Within PET-OMat-S (machine-learned potential), the (11-20) facet of wurtzite magnesium selenide (space group P63mc, No. 186) (d_slab = 6.3 Å) is found to have a surface energy of 0.4 J/m2.